Calculated properties

Compound; Symmetry; Case; experimental value; Theory; Remark; Result
Cd2Cr3IrS8(1 1 0) surface; Pmma, no. 51; -; -; DFT (r2SCAN); on the first side of (110), next to Ir and S; dissociative chemisorption energy of H2 with fragments on neighbouring sites at the r²SCAN level -0.71 eV
GeAs2O7; P1; -; -; r²SCAN+rVV10; -; "vertical energy gap from the conduction band edge to the next band up 2.53 eV; minimum splitting between the top two valence bands near the VBM 0.02 eV; hole effective mass in the lightest direction 3.20 m_0; hole effective mass in the heaviest direction 24.25 m_0; energy separation between the VBM and the opposite-spin valence band edge 0.00 eV; splitting between the top two valence bands at the VBM 0.26 eV"
Ca15Ge9O32; P1, no. 1; compare: mixture; -; BEEF-vdW against the same mixture relaxed again; -; BEEF-vdW energy relative to the mixture of competing phases 13 meV atom⁻¹
MgNb2O4; Cc, no. 9; -; -; hybrid DFT (HSE06); -; "computed E_g^dir 2.35 eV; computed band gap with SOC 2.16 eV"
Tl4TiS4; P21/c, no. 14; -; -; hybrid DFT (HSE06); -; computed E_g^dir 2.97 eV
IrAuGa(0 0 1) surface; P4mm, no. 99; slab: large; -; DFT (r2SCAN); -; "E_ads(H) from r2SCAN -0.08 eV; E_ads(O) from r2SCAN 0.99 eV; r2SCAN-calculated ΔΔE_ads(H − O) -1.08 eV"
CsZr6BCl14; Cmce, no. 64; neutral Cl vacancy (V_Cl), Cl-rich; -; r²SCAN+rVV10; -; defect formation enthalpy ΔH_f 4.51 eV
K3Bi7O9Se3; P63, no. 173; -; -; DFT (r2SCAN); -; formation energy -1.21 eV atom⁻¹
Ni2CuGe3; P63/mcm, no. 193; -; -; hybrid DFT (HSE06); -; "maximum atomic magnetic moment μ_max 0.18 Bohr magnetons; μ_0M_s 0.06 T"
PrFeSi; P4/nmm, no. 129; -; -; DFT (r2SCAN); -; volume per atom 20.1 Å³/atom
VP2O7; Fdd2; -; -; DFT (r2SCAN); -; "volumetric mass density 2.91 g cm⁻³; decomposition energy ΔE_d (compound minus competing phases) 25 meV atom⁻¹; atomization energy per atom 5.54 eV atom⁻¹"
Pb3Y4O12; P-1, no. 2; -; -; DFT (r2SCAN); -; formation energy -2.54 eV atom⁻¹
InGaAs2; I-42d; -; Ga0.5In0.5As (alloy, F-43m): band gap 0.75 eV; HSE06 with spin-orbit coupling; -; computed band gap E_g 0.75 eV
Y2MnOs3; P63/mmc, no. 194; neutral Y vacancy (V_Y), Y-rich; -; DFT (r2SCAN); -; defect formation enthalpy ΔH_f 3.23 eV
Na3Li(C2O4)2; P1; -; -; r²SCAN+rVV10; -; bulk modulus 40 GPa
Zr2TiO6; P42/mnm, no. 136; -; -; DFT (r2SCAN); -; formation energy -3.54 eV atom⁻¹